Simulation summary

## OH-covered SiO2 (0001) surface (α-quartz model) with 9.7 silanediol-type hydroxyls per nm², counted as OH, etch step (*O)2Si(OH)2 + HF(g) + H2O(g) → (*O)2SiF(OH) + H2O(g) + H2O(g) (HF replacing OH, with H2O as the proton's relay), 1.44 nm² cell
r²SCAN+rVV10 results
remark: this method missed its lab check on barriers
activation barrier (from the adsorbed state): 0.68 eV
transition-state energy (relative to the separated reactants): -0.40 eV
reverse barrier (from the adsorbed products): 0.91 eV
overall barrier (largest rise from any state to a later one, desorption included): 1.20 eV